Simulation summary

[r²SCAN] InGaZnO4 with an amorphous structure, O atom (bonded to 2 In, 1 Ga and 1 Zn at 1.85 to 2.30 Å), melt-quench model no. 3, without defects (remark: such values missed their lab check; a learned potential made the glass): C_Q (e²qQ/h) of ¹⁷O = -2.04 MHz, quadrupolar asymmetry parameter η_Q = 0.50
[r²SCAN] Ga2O3 with an amorphous structure, O atom (bonded to 3 Ga; 3.05 Å from the defect) at an O vacancy holding two H (charge +2; as one H on metal and a hydroxyl; the missing O was bonded to 3 Ga; nearest metals Ga at 1.8 Å, Ga at 1.8 Å, Ga at 2.6 Å, Ga at 3.1 Å and Ga at 3.5 Å) (remark: such values missed their lab check; a learned potential made the glass): C_Q (e²qQ/h) of ¹⁷O = 4.26 MHz, quadrupolar asymmetry parameter η_Q = 0.61
[LAK on r²SCAN geometries] In-Ga-Zn oxide (amorphous, 1:1:2 metal atomic ratio), O atom (bonded to 1 In, 1 Ga and 2 Zn; 3.10 Å from the defect) at an O vacancy holding one H (charge -1; as H on metal; the missing O was bonded to 1 Ga and 2 Zn; nearest metals Zn at 1.6 Å, Zn at 1.9 Å, Ga at 2.0 Å, Zn at 2.9 Å and Ga at 3.3 Å) (remark: such values missed their lab check; a learned potential made the glass; it may ionize in a larger cell; metals trap two of the electrons, and in HSE06 such forms are almost never as stable as charge +1): C_Q (e²qQ/h) of ¹⁷O = 3.01 MHz
[LAK on r²SCAN geometries] a-Ga-Zn-O (cation ratio Ga:Zn = 2:1), O atom (bonded to 1 Ga and 3 Zn at 1.87 to 2.26 Å), melt-quench model no. 1, without defects (remark: such values missed their lab check; a learned potential made the glass): C_Q (e²qQ/h) of ¹⁷O = -2.60 MHz
[r²SCAN with semicore states] a-In-Ga-O (cation ratio In:Ga = 1:1), O atom (bonded to 2 In and 1 Ga at 1.89 to 2.10 Å), melt-quench model no. 2, without defects (remark: such values missed their lab check; a learned potential made the glass): C_Q (e²qQ/h) of ¹⁷O = 4.13 MHz
[HSE06 on r²SCAN geometries] In-Ga-Zn oxide (amorphous, 10:1:1 metal atomic ratio), O atom (bonded to 3 In at 2.01 to 2.17 Å), melt-quench model no. 3, without defects (remark: such values missed their lab check; a learned potential made the glass): C_Q (e²qQ/h) of ¹⁷O = 5.62 MHz
[HSE06 on r²SCAN geometries] In-Ga-Zn oxide (amorphous, 2:1:2 metal atomic ratio), O atom (bonded to 1 In, 1 Ga and 1 Zn at 1.85 to 2.17 Å), melt-quench model no. 3, without defects (remark: such values missed their lab check; a learned potential made the glass): C_Q (e²qQ/h) of ¹⁷O = 4.86 MHz
[LAK on r²SCAN geometries] amorphous In-Zn oxide (In:Zn = 1:3), O atom (bonded to 1 In and 3 Zn; 3.93 Å from the defect) at an O vacancy (charge +2; the missing O was bonded to 1 In and 3 Zn; nearest metals In at 2.1 Å, Zn at 2.3 Å, Zn at 2.7 Å, Zn at 3.1 Å and Zn at 3.2 Å) (remark: such values missed their lab check; a learned potential made the glass): C_Q (e²qQ/h) of ¹⁷O = 2.74 MHz